Computed values

[DFT-PBE] TaNiAl2 in I-4m2, no. 119, (100) surface, thickness t = 3.8 Å: mean distance to the nearest neighbour = 2.538 Å, distance between the film's outermost nuclei = 2.823 Å, shortest distance between two atoms = 2.504 Å
[rev-vdW-DF2] MoSn2S6 in R-3, no. 148, sheet, 1 ML (remark: doubtful: the cell's symmetry or starting geometry may have kept it from a lower structure): mean distance to the nearest neighbour = 2.466 Å, height between the outermost atoms = 2.825 Å
[DFT-PBEsol] Ru3Ni in Pmmm, (110) surface, 8.6 Å film: mean distance to the nearest neighbour = 2.539 Å, distance between the film's outermost nuclei = 6.394 Å, shortest distance between two atoms = 2.502 Å
[DFT-PBE] CdCu2 in I4/mmm, (110) surface, 10.9 Å film: mean distance to the nearest neighbour = 2.569 Å, distance between the film's outermost nuclei = 9.095 Å, shortest distance between two atoms = 2.465 Å
[DFT-r2SCAN] InGaAs2 in Pmn21, no. 31, (100) surface, thickness t = 16.5 Å: mean distance to the nearest neighbour = 2.489 Å, distance between the film's outermost nuclei = 15.29 Å, shortest distance between two atoms = 2.406 Å
[DFT-PBE] Ga4AlP5 in I-4m2, (100) surface, 5.8 Å film: mean distance to the nearest neighbour = 2.360 Å, distance between the film's outermost nuclei = 4.320 Å, shortest distance between two atoms = 2.332 Å
[DFT-PBEsol] Nb5V2 in C2/m, no. 12, (100) surface, thickness t = 13.9 Å: mean distance to the nearest neighbour = 2.575 Å, distance between the film's outermost nuclei = 12.56 Å, shortest distance between two atoms = 2.365 Å
[PBE+D3(BJ)] BiSbS3 in Cm, sheet, 2 layers: mean distance to the nearest neighbour = 2.700 Å, height between the outermost atoms = 15.71 Å, mean spacing of the layers = 9.149 Å